Q: What does r2SCAN+rVV10 and r2SCAN give for rhombohedral CdGaSbTe in R3m, #160 (remark: signs depend on the cell's orientation)?
A: The piezoelectric coefficient d15 is 3.2 pC/N, the piezoelectric coefficient d22 is 1.2 pC/N, the piezoelectric coefficient d31 is -0.2 pC/N and the piezoelectric coefficient d33 is -0.7 pC/N.

Task: estimate the DFT (r2SCAN) result for Li4Be3(PO4)3Cl sodalite (remark: signs depend on the cell's orientation).
Answer: piezoelectric coefficient d14 1.8 pC/N

Q: What does DFT (r2SCAN) give for cubic MgZrIrAl in F-43m, #216 (remark: signs depend on the cell's orientation)?
A: The piezoelectric coefficient d14 is 12.5 pC/N.

Q: What does DFT (r2SCAN) give for rhombohedral Al3O3(PO4) in R3m, #160 (remark: signs depend on the cell's orientation)?
A: The piezoelectric coefficient d15 is 5.0 pC/N, the piezoelectric coefficient d22 is 2.6 pC/N, the piezoelectric coefficient d31 is 0.8 pC/N and the piezoelectric coefficient d33 is 0.5 pC/N.

Task: estimate the r2SCAN+rVV10 and r2SCAN result for FeTa2S6 in Cm (remark: signs depend on the cell's orientation).
Answer: piezoelectric coefficient d31 0.1 pC/N, piezoelectric coefficient d32 0.0 pC/N, piezoelectric coefficient d33 -1.7 pC/N and piezoelectric coefficient d35 0.1 pC/N

Q: What does DFT (r2SCAN) give for BaSi7N10 in Pc (remark: signs depend on the cell's orientation)?
A: The piezoelectric coefficient d31 is -0.7 pC/N, the piezoelectric coefficient d32 is 0.9 pC/N, the piezoelectric coefficient d33 is 0.3 pC/N and the piezoelectric coefficient d35 is -1.2 pC/N.

Q: What does r2SCAN+rVV10 and r2SCAN give for Ge3Te2Se in P3m1 (remark: signs depend on the cell's orientation)?
A: The piezoelectric coefficient d15 is 156 pC/N, the piezoelectric coefficient d22 is 56.0 pC/N, the piezoelectric coefficient d31 is -12.7 pC/N and the piezoelectric coefficient d33 is 65.6 pC/N.

Task: estimate the r2SCAN+rVV10 and r2SCAN result for InPSe2S2 in C2 (remark: signs depend on the cell's orientation).
Answer: piezoelectric coefficient d14 -1.1 pC/N, piezoelectric coefficient d16 -4.0 pC/N, piezoelectric coefficient d21 8.5 pC/N, piezoelectric coefficient d22 -5.6 pC/N, piezoelectric coefficient d23 -4.8 pC/N and piezoelectric coefficient d25 -10.9 pC/N